First-principles data

Task: estimate the PBEsol result for ZnGa4As4S (R3m, no. 160).
Answer: mean electron effective mass 0.04 electron masses

Q: What does rVV10 give for C4H10Se (P1) (+1.5% biaxial strain in the (010) plane) (remark: doubtful)?
A: The mean electron effective mass is 0.94 electron masses.

Task: estimate the vdW-DF-cx result for Cu2AuInTiSe4 (P-42m, no. 111).
Answer: mean electron effective mass 0.78 electron masses

Q: What does HSE06 give for ScPS2Se2 (P1, no. 1)?
A: The mean electron effective mass is 0.94 electron masses.

Task: estimate the PBEsol+D3(BJ) result for InGa7Se7S (P3m1) (+3% biaxial strain in the (0001) plane, other dimensions held).
Answer: mean electron effective mass 0.10 electron masses

Q: What does MS2 give for bismuth(III) oxide (P-421c, no. 114)?
A: The mean electron effective mass is 0.29 electron masses.

Q: What does r2SCAN give for InPbGaF6 (P312, no. 149)?
A: The mean electron effective mass is 1.72 electron masses.

Q: What does r2SCAN give for ordered In0.2Ga0.2Al0.6P (R3m, no. 160) (+3.6% biaxial strain in the (0001) plane, other dimensions held)?
A: The mean electron effective mass is 0.17 electron masses.

Q: What does PBEsol give for Tl2HgSnS4 (C2) (remark: doubtful)?
A: The mean electron effective mass is 0.36 electron masses.

Task: estimate the HSE06 result for CuGaSTe (Cc, no. 9).
Answer: mean electron effective mass 0.14 electron masses

Q: What does N12-SX give for lithium tantalate (Cmmm, no. 65)?
A: The mean electron effective mass is 0.53 electron masses.

Q: What does HSE06 give for MnC18N5H16O4 (P-1) (+3% uniaxial strain along [001])?
A: The mean electron effective mass is 2.56 electron masses.

Task: estimate the GLLB-SC result for Ba5N2SeS (Cm, no. 8).
Answer: mean electron effective mass 0.58 electron masses

Q: What does rev-vdW-DF2 give for WSSe (P3m1, no. 156) (+0.75% biaxial strain in the (0001) plane)?
A: The mean electron effective mass is 0.43 electron masses.

Task: estimate the HSE06 result for Li10Zn4O9 (P42/nmc, no. 137) (+1.5% biaxial strain in the (001) plane, other dimensions held).
Answer: mean electron effective mass 0.51 electron masses

Task: estimate the r2SCAN result for Sr2SnTe3 (P-3m1, no. 164).
Answer: mean electron effective mass 0.26 electron masses

Q: What does r2SCAN give for C3H5N9 (P-1)?
A: The mean electron effective mass is 2.36 electron masses.

Task: estimate the HSE06 result for ScInTeS5 (P1).
Answer: mean electron effective mass 0.99 electron masses

Task: estimate the SCAN result for BaGa2Se4 (Cccm, no. 66).
Answer: mean electron effective mass 0.38 electron masses

Q: What does r2SCAN give for Pb5CdSeTe5 (P3m1, no. 156) (on the lattice of Pb5ZnSeTe5)?
A: The mean electron effective mass is 0.22 electron masses.

Task: estimate the PBEsol result for SiSn (I-4) (-1.6% biaxial strain in the (001) plane) (remark: doubtful: the gap is so narrow that the bands may be inverted).
Answer: mean electron effective mass 0.25 electron masses

Task: estimate the LDA result for phosphorus trifluoride (Ama2, no. 40).
Answer: mean electron effective mass 1.64 electron masses

Q: What does r2SCAN+rVV10 give for C4H4AlI3N2 (P-1, no. 2) (on the lattice of C4H4GaI3N2) (remark: doubtful)?
A: The mean electron effective mass is 4.57 electron masses.

Task: estimate the PBEsol+D3(BJ) result for ε-tellurium tetraiodide.
Answer: mean electron effective mass 1.17 electron masses

Task: estimate the r2SCAN+D3(BJ) result for orthorhombic antimony triselenide (+3% shear strain between [001] and [010]).
Answer: mean electron effective mass 0.35 electron masses
Measurements on unstrained Sb2Se3 (Pnma) find an electron mass of 2.2 m_e.

Task: estimate the HSE06 result for indium(III) telluride (I41md, no. 109).
Answer: mean electron effective mass 0.38 electron masses
Experimentally, In2Te3 (F-43m) has an electron mass of 0.7 m_e (300 K).

Task: estimate the r2SCAN+D3(BJ)-ATM result for C4H12F4O2Se2Sn2 (P-1, no. 2) (+1.2% uniaxial strain along [100]) (remark: doubtful).
Answer: mean electron effective mass 2.04 electron masses

Task: estimate the PBEsol result for K4BeAsP (R3m, no. 160).
Answer: mean electron effective mass 0.28 electron masses

Task: estimate the PBEsol result for chalcopyrite silver gallium telluride (+1% uniaxial strain along [110]) (remark: doubtful: the gap is so narrow that the bands may be inverted).
Answer: mean electron effective mass 0.04 electron masses

Q: What does AK13 give for NaInHfF6 (P312, no. 149) (+1% biaxial strain in the (10-10) plane) (remark: doubtful)?
A: The mean electron effective mass is 2.71 electron masses.

Task: estimate the r2SCAN result for Ag2CdSiSeTe3 (P1, no. 1) (P1 order with 42% unlike pairs).
Answer: mean electron effective mass 0.10 electron masses

Task: estimate the r2SCAN result for ZrSnSi2O8 (I-4, no. 82) (+1.5% biaxial strain in the (001) plane).
Answer: mean electron effective mass 0.52 electron masses